Calculated properties

Formula & Symmetry & Case & Theory & Remark & Result \\
\hline
monoclinic RbNaZnO2 & C2/c & - & r2SCAN & - & volume per atom 15.6 A^3/atom \\
ScNi4Zn & F-43m & - & PBEsol & - & min. optical phonon freq. at Γ (imag. as negative) 106.1 cm-1; e-ph coupling constant 0.197; mean free path l_e of conduction electrons at 300 K 7.869 nm \\
rhombohedral La3Au3BiSbPH3 & R3 & - & r²SCAN+D3(BJ)-ATM+SOC & - & computed VBM–CBM gap 0.47 eV \\
monoclinic Sr2MnZnO2Te2 & Cm & - & PBEsol & - & bulk modulus B_0 51 GPa \\
tetragonal YScIn6 & P4/mmm & - & HSE06 & - & min. optical phonon freq. at Γ (imag. as negative) 53.12 cm-1 \\
orthorhombic ordered Ta0.25Nb0.75Ru & Imm2 & - & r2SCAN & - & D(E) averaged from about 0.4 eV below to about 0.4 eV above E_F 0.874 states/eV per atom; maximum phonon frequency at Γ (simulation cell) 238.2 cm-1; energy of mixing ΔE_mix (reference states: TaRu and NbRu, both in space group Cmmm) 0.547 meV per atom \\
tetragonal ordered Sc0.875Ga0.125N & I4/mmm & - & PBEsol & doubtful: the gap is so narrow that the bands may be crossed or inverted & computed smallest direct gap 0.058 eV \\
trigonal CsSrBiBr6 & P312 & +1.6% (11-20) biaxial strain & HSE06 & - & computed VBM–CBM gap 4.50 eV \\